First-principles data

Crystal & System & Functional & Remark & Result \\
\hline
non-crystalline In–Ga–Zn oxide with [In]:[Ga]:[Zn] = 1:1:4 & O atom (neighbours Ga at 1.81 Å (which has 3 O), Zn at 1.99 Å (4 O), In at 2.11 Å (6 O); 2.96 Å from the defect) at an O vacancy (charge +1; the missing O was bonded to 1 Ga and 2 Zn; nearest metals Zn at 1.8 Å, Ga at 1.9 Å, Zn at 2.3 Å, Zn at 3.5 Å and Zn at 3.6 Å) & LAK on r2SCAN geometries & not checked against measurements; a learned potential made the glass; this form is never the stable one in HSE06 & contact hyperfine parameter for O-17 -58.8 MHz; principal ¹⁷O hyperfine coupling constant of smallest magnitude -41.6 MHz; intermediate-magnitude principal component of the oxygen-17 hyperfine interaction -42.5 MHz; ¹⁷O hyperfine coupling Azz (largest-magnitude principal value) -92.2 MHz \\
2-atom Rh cluster on chlorinated monoclinic HfO2(-111), with 2.3 terminal Cl and 6.9 bridging Cl per nm² & lowest energy found, reactions with the surface allowed & r2SCAN+rVV10 & this method missed its lab check; may include a change of the surface itself; an atom lies within the surface; it reacts with the surface, and a lower structure may well be missing & Eb/n relative to isolated adatoms (positive = attractive) 0.39 eV \\
adjacent V_Mo–H_ad pair in a free-standing 2H-MoSe₂ monolayer & - & dielectric-dependent range-separated hybrid r2SCAN & - & preferred charge state when the Fermi level lies at the middle of the band gap 0.00 e; most positive stable charge state 1 e; lowest stable charge state -2 e \\
AlMe2(OiPr) adsorbed on bare AlN(10-10) & coverage 0.59 per nm², intact & r2SCAN+rVV10 & at best metastable, as a reacted form is lower in r2SCAN+rVV10 & shortest adsorbate–surface Al–N distance 1.91 Å; shortest adsorbate–surface O–Al distance 1.81 Å; largest Al-O bond length change upon adsorption 0.203 Å; largest C-O bond length change upon adsorption 0.036 Å; largest Al-C bond length change upon adsorption 0.033 Å \\
gas-phase reaction Ru(tBu-amd)2(CO)2 + H2 → RuH(tBu-amd)(CO)2 + HtBu-amd & tBu-amd: N,N'-di-tert-butylacetamidinato & transition-state theory on r2SCAN-D4//PBE0-D3(BJ) & not checked against measurements; oxidative addition wasn't searched & log10 of the pseudo-first-order rate coefficient (s⁻¹) at 200 °C under 100 Pa of the co-reactant -10.9; log10 of the pseudo-first-order rate coefficient (s⁻¹) at 300 °C under 100 Pa of the co-reactant -8.3; log10 of the pseudo-first-order rate coefficient (s⁻¹) at 400 °C under 100 Pa of the co-reactant -6.5 \\
an isolated pair of neutral O and Ga atoms & lowest electronic state found, relative to the separate atoms & scalar-relativistic MP2 & not checked against measurements & interatomic potential at 0.45 Å 670.9 eV; interatomic potential at 0.5 Å 482.5 eV; interatomic potential at 0.6 Å 266.0 eV; interatomic potential at 0.7 Å 156.4 eV; interatomic potential at 0.8 Å 94.27 eV; interatomic potential at 0.9 Å 55.39 eV \\
c-indium sesquioxide & substitutional La on the In site, Wyckoff position 24d, coordinated by 6 O at an average distance of 2.19 Å & HSE & the carriers may be the host's own; a charge may not be stable & highest stable charge state 2 e \\
the reaction acac* + CH3OH* → Hacac* + CH3O* on Ru(0001) & Hacac: acetylacetone (enol), acac: acetylacetonate & r2SCAN+rVV10//rev-vdW-DF2 & not checked against measurements & ΔE_rxn (species adsorbed separately) -0.10 eV \\
N on O's site in amorphous InGaZnO4 of low density (4.75 g/cm³) & at an O site originally bonded to Zn at 1.95 Å, Zn at 2.00 Å, Zn at 2.05 Å, In at 2.06 Å & HSE & a learned potential made the glass; not checked against measurements, and a related check on crystals missed; a single hole may be bound too weakly; one site in one model & (+/0) thermodynamic transition level below the conduction band edge 0.68 eV; (0/-) thermodynamic transition level below the conduction band edge 0.83 eV; (+/0) thermodynamic transition level above the valence band edge 1.93 eV; (0/-) thermodynamic transition level above the valence band edge 1.77 eV \\
CH₄(a) → CH₃(a) + H(a) on CoSi₂(110)-Co/Si & - & rev-vdW-DF2 & not checked against measurements & ΔE_rxn (species adsorbed separately) 0.05 eV \\
orthorhombic tungsten monoboride & with b the longest axis and c the shortest & RPBE + Boltzmann transport with electron-phonon scattering & the same calculation in r2SCAN missed its lab check & ρa(295 K), phonon-limited 18.2 μΩ cm; phonon-limited electrical resistivity along b at 295 K 13.9 μΩ cm; phonon-limited electrical resistivity along c at 295 K 12.9 μΩ cm; 295 K lattice-scattering resistivity ρph (harmonic mean over the three principal axes) 14.7 μΩ cm; electron mean free path λ at 295 K, from the ρλ product and the phonon-limited resistivity 4.91 nm \\
amorphous SiO₂ with 1.4 free OH per nm² & reaction Si* + iPrOH(g) → Si(OiPr)* + H* (on O) at a top Si atom (originally bonded to 4 O), 1.45 nm² surface cell & RPBE//r2SCAN+rVV10 & not checked against measurements; one patch of a glass that a learned potential made; the site is in a strained three-membered ring; the surface is metastable, as it has a lower form & ΔE_rxn for the ligand-uptake step -0.71 eV \\
wurtzite AlN with Ge on 12.5% of the cation sites and compensating vacancies on 4.17% of the cation sites & stress-free, one quasi-random Al40Ge6N48 cell, single domain & HSE & not checked against measurements & stiffness matrix element C11 374 GPa; stiffness matrix element C12 128 GPa; stiffness matrix element C13 99 GPa; stiffness matrix element C33 352 GPa; stiffness matrix element C44 112 GPa \\
porous organosilica glass (SiCOH) with Me/Si = 2/3 (simulation cell: Si₂₇C₁₈O₄₅H₅₄) & reaction Si-CH3 + H2O → Si-OH + CH4 of one molecule with one Si-CH3 bond, at a typical Si–C linkage of 1.84 Å, target Si bonded to 3 O and 1 C, leaving C to 3 H and 1 Si, with Si–C–X angles of 111°, 111° and 111° & r2SCAN+rVV10 & not checked against measurements; the glass is a bond-switching model & E(pre-reaction complex) − E(empty glass) − E(free molecule) -0.46 eV \\
amorphous SiOCN with 11 at.% H (Si₄₀O₄₀N₁₈C₁₀H₁₄ model) & one CH4 molecule & PBE0-D3(BJ) on r2SCAN+rVV10 geometries & not checked against measurements; the glass is a bond-switching model & median permeation barrier over 5 cells (highest point on the lowest-barrier path through the glass, relative to the free gas) 1.13 eV; median Ea for diffusion (highest transition state on the easiest route through the glass vs. the most stable site, n = 5 cells) 1.53 eV \\
decomposition of surface-bound BHCl to surface-bound BH and chlorine adatom on Rh(211) & - & r2SCAN+rVV10//rev-vdW-DF2 & not checked against measurements; the slab's lower magnetic state isn't used & ΔE_rxn (species adsorbed separately) -0.86 eV \\